DFT results

Compound	Symmetry	Case	Method	Remark	Result	experiment
Ti₅NbRu₆	Immm, No. 71	(001) facet, 6.5 Å slab	HSE	-	electronic density of states near the Fermi level (within about 0.2 eV) 0.546 states/eV per atom	-
La₂Rh₄ZnGe₃	P-4m2, No. 115	neutral Rh-on-Ge antisite (Rh_Ge) (5-fold site), 30 atoms/cell	GGA-PBEsol	-	electronic density of states near the Fermi level (within about 0.4 eV) 0.598 states/eV per atom	-
TlNO₂	P3₁21, No. 152	(10-10) facet, 15.9 Å slab	DFT-LDA	doubtful: the cells may differ in a second way, such as a distortion that only some of them made, so their differences needn't come from the stated change	E_vac − E_VBM 5.35 eV	-
CrB-type ScSi	Cmcm	Ti substituting for Sc, 1 in 14	vdW-DF	-	electronic density of states near the Fermi level (within about 0.4 eV) 0.551 states/eV per atom	-
LiMgPtSb	F-43m, No. 216	(110) facet, 9.1 Å slab	GGA-PBEsol	doubtful	E_vac − EF 2.84 eV	-
CsBeBr3	R3m	neutral Cu interstitial, 35-atom cell	GGA-PBEsol	-	net magnetic moment of the simulation cell (spin only) 1 Bohr magnetons; maximum site-projected spin moment 0.147 Bohr magnetons	-
PdNb₂TeSe₅	Cm, No. 8	-	rVV10	-	electronic density of states near the Fermi level (within about 0.4 eV) 0.244 states/eV per atom; mixing energy relative to PdNb₂Se₆ and PdNb₂Te₆ in the C2/m structure -2.846 meV per atom	-
Ba₃Sr₃Ca	P6₃/m, No. 176	Na-for-Ca substitution (Na_Ca), x_Na = 25%	rev-vdW-DF2	-	electronic density of states near the Fermi level (within about 0.4 eV) 1.539 states/eV per atom	-
Cs₂AgRhF₆	Fm-3m, No. 225	(110) facet, 12.4 Å slab	r²SCAN+SOC	doubtful: it includes the strain energy of another functional's geometry	surface energy 0.43 J/m^2	-
Y₂Se₃	Fddd, No. 70	(001) facet, 6.0 Å slab	HSE	-	computed lowest direct band-gap energy E_dir 2.709 eV	-
Au₅Cu	-	thin film exposing the (010) face, ~8 Å slab cut parallel to the {11-20} planes of the hexagonal parent structure	HSE	-	electronic density of states near the Fermi level (within about 0.2 eV) 0.274 states/eV per atom	-
TiPtSe₄	-	Nb-for-Ti substitution (Nb_Ti) in a sheet, 1-in-6 replacement	vdW-DF3-opt1	doubtful: it includes the strain energy of another functional's geometry	energy of substitution 1.28 eV	-
In₂TiO₅	Cmcm, No. 63	neutral Ti interstitial (Tiᵢ), 32 atoms per supercell, pure elements as reference	HSE	-	formation enthalpy -0.24 eV	-
Hf₃VS₈	P2/m, No. 10	neutral vacant Hf site (Va_Hf) (site 3 of 3), 24 atoms/cell	r²SCAN+D3(BJ)	-	mean radial shift ⟨Δr⟩ of the defect's first neighbours (negative if inward) -0.032 Å; largest displacement of a host atom 0.143 Å	-
CuSiO₃	Pmma, No. 51	-	HSE06+D3(BJ)	not the ground state	computed gap between the highest occupied and lowest unoccupied levels 3.814 eV; maximum site-projected spin moment 0.777 Bohr magnetons	-
Al₂S₃	C2/m, No. 12	(100) facet, 14.9 Å slab	rev-vdW-DF2	doubtful: it includes the strain energy of another functional's geometry	surface energy 0.38 J/m^2	-
La₃LuCo₂Sn₅	Cm, No. 8	-	BLYP	-	electronic density of states near the Fermi level (within about 0.4 eV) 0.807 states/eV per atom	-
W₂Mo₃Se₁₀	Cm, No. 8	-	DFT-LDA	-	computed lowest direct band-gap energy E_dir 1.343 eV	Mo0.6W0.4Se2 (alloy, P63/mmc): smallest direct gap = 1.55 eV (single crystal, 300 K, A exciton transition energy, exciton binding not added, piezoreflectance)
SrRuP₂O₈	C2/m, No. 12	N-for-O substitution (N_O) (site 1 of 3), x_N = 12.5%	CAM-B3LYP	-	computed gap between the highest occupied and lowest unoccupied levels 5.285 eV; net magnetic moment of the simulation cell (spin only) 1 Bohr magnetons; maximum site-projected spin moment 0.640 Bohr magnetons	-
Sr₂SbBr	R-3m, No. 166	(11-20) facet, 9.5 Å slab	HSE12	-	E_vac − E_VBM 4.16 eV	-
ScZrZn2	Fm-3m	(110) surface, 7.0 Å film	OFR2	-	electronic density of states near the Fermi level (within about 0.2 eV) 1.025 states/eV per atom	-
Ni2AgCuIn2	P3m1	(11-20) surface, 4.3 Å film	GGA-PBEsol	-	electronic density of states near the Fermi level (within about 0.2 eV) 0.719 states/eV per atom	-
wurtzite-stannite Cu₂MnSiSe₄	-	Co-for-Cu substitution (Co_Cu), 1-in-8 replacement	rVV10+U	-	net magnetic moment of the simulation cell (spin only) 22 Bohr magnetons; maximum site-projected spin moment 4.525 Bohr magnetons	-
YScSn	P4/nmm	neutral Sc-on-Sn antisite, 24-atom cell, from the pure elements	vdW-DF3-opt2	doubtful: it includes the strain energy of another functional's geometry	formation enthalpy 3.03 eV	-
Hf2ZrNbN4	P4/mmm	neutral N vacancy (next to 4 Hf and 2 Zr), 32-atom cell, from the pure elements	r²SCAN	doubtful	formation enthalpy 3.55 eV	-
rhombohedral Bi₂Te₃	-	Ta-for-Bi substitution (Ta_Bi), 1-in-14 replacement	HSE	doubtful: it includes the strain energy of another functional's geometry	energy of substitution 0.76 eV	-
Ba₆Al₃GaGe₂Si₂	P1, No. 1	-	MACE-MPA-0 (machine-learned potential)	-	cell volume per atom 31.4 A^3/atom	-
Fe₄Si₃Ge	Im-3m, No. 229	-	r²SCAN	-	polycrystalline shear modulus in the Voigt-Reuss-Hill approximation 107.8 GPa; VRH Young's modulus 283.0 GPa; mixing energy relative to FeSi and FeGe in the Pm-3m structure 32.84 meV per atom; Poisson's ratio (Voigt–Reuss–Hill average) 0.313; polycrystalline longitudinal sound velocity 7.271 km/s; transverse sound velocity vt of the polycrystalline aggregate 3.792 km/s	-
HfNb2N3	P-6m2	H substituting for N (site 1 of 3), 1 in 24	r²SCAN+D3(BJ)-ATM	-	energy of substitution 3.28 eV	-
Hf₂TaSe₆	-	neutral Ta-on-Hf antisite (Ta_Hf) in a sheet, 36 atoms/cell	GGA-PBEsol	-	E_vac − EF 5.06 eV	-
Ba₃Al₂GeSi	Imm2, No. 44	(010) facet, 12.5 Å slab	r²SCAN	-	surface energy 0.82 J/m^2	-
Ti6AuAs2	P-62m	-	GGA-PBEsol	-	elastic stiffness coefficient c33 200.3 GPa; elastic stiffness coefficient c44 87.02 GPa; Poisson's ratio (Voigt–Reuss–Hill average) 0.286; polycrystalline longitudinal sound velocity 5.840 km/s; transverse sound velocity vt of the polycrystalline aggregate 3.196 km/s; θD^el 419.9 K	-